DFT results

formula & space group & case & theory & remark & formation enthalpy [eV atom⁻¹] \\
\hline
cubic Ca6SnPbNF & F-43m, cubic & - & DFT-HSE06 & - & -1.30 \\
rhombohedral Ca3Al2Se6 (calcium aluminum selenide) & R3, rhombohedral & - & optB86b-vdW & doubtful: it includes the strain energy of another functional's geometry & -1.38 \\
Sc2NiAl & Pmm2 & - & DFT-PBEsol & - & -0.43 \\
CdSnS2 & C2/m & - & DFT-HSE06 & - & -0.49 \\
trigonal YZr3Al8 intermetallic & P3m1, trigonal & - & AM05 & - & -0.53 \\
tetragonal BaRhNiGa2 intermetallic & I-4m2, tetragonal & - & rVV10 & - & -0.49 \\
trigonal Pd3Ge2 (palladium germanide) & P-3m1, trigonal & - & DFT-PBEsol & - & -0.37 \\
orthorhombic Ba2AuCu intermetallic & Amm2, orthorhombic & - & DFT (LDA) & - & -0.35 \\
tetragonal Ba4AgZn intermetallic & P4/mmm, tetragonal & - & PET-OMat-S (machine-learned potential) & - & -0.15 \\
monoclinic Ba4PC & P2/m, monoclinic & - & MACE-MPA-0 (machine-learned potential) & - & -0.12 \\
PdNiSi & P4/nmm & - & r2SCAN+rVV10 & - & -0.66 \\
trigonal Hf3Se4Te2 & P-3m1, trigonal & - & HSE06+D3(BJ) & - & -1.34 \\
tetragonal Ca2AuAl7 intermetallic & P4mm, tetragonal & - & DFT-HSE06 & - & -0.38 \\
rhombohedral ZnHOF & R3m, rhombohedral & relaxed from the Cm phase & DFT (LDA) & doubtful: it includes the strain energy of another functional's geometry & -1.89 \\
monoclinic LaAlTe2 (lanthanum aluminum telluride) & Pm, monoclinic & - & DFT-HSE06 & - & -1.25 \\
orthorhombic Ga4AlSb3As2 & Imm2, orthorhombic & - & DFT-PBEsol & - & -0.18 \\
monoclinic InB3P2Sb2 & C2, monoclinic & - & SOGGA11 & - & 0.21 \\
cubic Ba3MgN (barium magnesium nitride) & Pm-3m, cubic & - & optB88-vdW & - & -0.31 \\
monoclinic CdPbAsSb & Cc, monoclinic & - & r2SCAN+rVV10 & doubtful: it includes the strain energy of another functional's geometry & 0.02 \\
BaSrCu2As2 & P-3m1 & - & DFT-PBEsol & - & -0.79 \\
Cd3Hg3Se2Te4 & C222 & - & SG4 & - & -0.26 \\
rhombohedral ordered In0.8Al0.2P & R3m, rhombohedral & - & LAK & doubtful: it includes the strain energy of another functional's geometry & -0.50 \\
cubic ScAgCuMg intermetallic & F-43m, cubic & - & DFT-r2SCAN & - & -0.22 \\
In2AlPTe3 & Cm & - & PBEsol+D3(BJ) & doubtful: it includes the strain energy of another functional's geometry & -0.20 \\